- GaMoRh6 in P4/mmm: r2SCAN elastic shear modulus 137 GPa, Young's modulus (Y) 350 GPa, ν 0.28, calculated density 11.7 g/cm³, bulk modulus of elasticity 265 GPa, universal anisotropy factor A_U 0.73
- Mn3Ni2 in P4/mmm: r2SCAN mean atoms-in-molecules (AIM) charge on Mn 0.41 e, mean atoms-in-molecules (AIM) charge on Ni -0.61 e
- Be2GeO4 in R-3: r2SCAN EFG V_zz (Ge) 2.60 ×10²¹ V/m², η of the EFG at Ge 0.55, modulus of the germanium nuclear quadrupole coupling e²Qq/h 12.3 MHz, highest zero-field quadrupole resonance frequency of the Ge nuclei 2.00 MHz
- Ba2SrPt4Sn3 in P-4m2: r2SCAN Re ε_r at 633 nm wavelength -5.6, imaginary part of the relative permittivity at 633 nm 13
- La5Zn in C2/m: r2SCAN ħω_p 2.68 eV, RMS Fermi velocity 2.82 ×10⁵ m/s, ρ_0λ product 20.7 ×10⁻¹⁶ Ω m², minimum plasma energy ħω_p 2.41 eV, largest principal plasma frequency 2.89 eV, resistivity × MFP along the best axis 18.3 ×10⁻¹⁶ Ω m²
- O3SnSr in R-3: r2SCAN electron eff. mass (ab plane) 0.35 m₀, effective mass of electrons along the crystallographic c axis 0.46 m₀
- AlLaZn3 in Cmme: r2SCAN (ρλ)_max (worst transport axis) 16.0 ×10⁻¹⁶ Ω m²
- Au4CaInY2 in R-3m: r2SCAN unscreened Drude plasma energy 3.87 eV, unscreened plasma energy (minimum over polarisation directions) 3.79 eV, energy of the lowest plasmon mode 11.86 eV, Q_LSP (−ε′/ε″) at 633 nm 0.54, α_s (opaque sample) 35 %, daylight transmission at 10 nm thickness 31 %
- Ca3GeSe4 in Pmm2: r2SCAN+rVV10 ⟨V_Bader⟩(Ca) 13.7 Å3, ⟨V_Bader⟩(Ge) 19.9 Å3, ⟨V_Bader⟩(Se) 35.2 Å3
- Ru2Sm in P6_3/mmc: r2SCAN interband ε_2 at 3 eV 21, interband ε_2 at 5 eV 8.7
- pyrochlore F6Hg2Mn2S: r2SCAN+U ⟨μ_spin(Mn)⟩ including induced moments 5 μ_B
- O4PY in Cmcm: r2SCAN mean atoms-in-molecules (AIM) charge on Y 2.36 e, mean atoms-in-molecules (AIM) charge on P 3.88 e, mean atoms-in-molecules (AIM) charge on O -1.56 e